According to r2SCAN, SrRhGeH (space group P4/nmm, no. 129) has a resistivity at 300 K of 28.6 μΩ cm.